Task: estimate the r2SCAN result for the (010) surface of LaRh2Zn5 in Immm (7.5 Å film).
Answer: mean distance to the nearest neighbour 2.569 Å, distance between the film's outermost nuclei 6.201 Å and shortest distance between two atoms 2.490 Å

Q: What does PBEsol give for a slab model of the (10$\bar{1}$0) surface of PrCd$_2$ (about 9 Å thick, with Pb for the outermost Cd)?
A: The mean distance to the nearest neighbour is 3.012 Å, the height between the outermost atoms is 7.543 Å and the distance from a replaced site to the nearest atom of the rest of the film is 3.076 Å.

Task: estimate the r2SCAN result for the (100) surface plane of V$_5$Mo$_7$ in #12 (19.4 Å film).
Answer: mean distance to the nearest neighbour 2.618 Å, distance between the film's outermost nuclei 17.30 Å and shortest distance between two atoms 2.544 Å

Q: What does PBEsol give for a slab model of the (100) surface of barium aluminum sulfide (BaAl$_2$S$_4$) (about 8 Å thick (on the ordered crystal's own axes), with Se for the outermost S)?
A: The mean distance to the nearest neighbour is 2.431 Å, the height between the outermost atoms is 6.752 Å and the distance from a replaced site to the nearest atom of the rest of the film is 2.379 Å.

Q: What does r2SCAN give for the (110) surface plane of NbRh in #51 (3.7 Å film)?
A: The mean distance to the nearest neighbour is 2.399 Å, the distance between the film's outermost nuclei is 3.386 Å and the shortest distance between two atoms is 2.291 Å.

Q: What does r2SCAN give for the (110) surface plane of HfCoNiGa in #216 (4.2 Å film)?
A: The mean distance to the nearest neighbour is 2.476 Å, the distance between the film's outermost nuclei is 2.315 Å and the shortest distance between two atoms is 2.460 Å.

Task: estimate the r2SCAN result for the (100) surface plane of Sc$_4$CNO$_2$ in #139 (4.5 Å film).
Answer: mean distance to the nearest neighbour 2.160 Å, distance between the film's outermost nuclei 2.357 Å and shortest distance between two atoms 2.135 Å

Task: estimate the r2SCAN result for the (100) surface plane of Ti$_2$TaNi$_2$Al$_5$ in #127 (8.6 Å film).
Answer: mean distance to the nearest neighbour 2.454 Å, distance between the film's outermost nuclei 7.830 Å and shortest distance between two atoms 2.284 Å